Compound; Symmetry; Theory; Average interband dielectric loss factor ε″ over the 800–2500 nm band
LaRuIrGe2; I-4m2; r²SCAN; 17
Y2N; R-3m; r2SCAN+rVV10; 19
hcp Ho; -; r²SCAN; 24
Sc4SbTe3; I4/mmm; r2SCAN+rVV10; 5.7
YPd8P2; C2/m; r²SCAN; 43
HfZrGe; I4/mmm; r²SCAN; 30
Ti2CuZn5; I4/mmm; r²SCAN; 19
Pd12CuGa3; P4/mmm; r²SCAN; 57
Nb2NiP; P2_1/m; r²SCAN; 33
Y2NiGa10; I4/mmm; r²SCAN; 43
Co4Ni4Rh; I4/mmm; r²SCAN; 45
Ti5WGa4; P4/mmm; r²SCAN; 36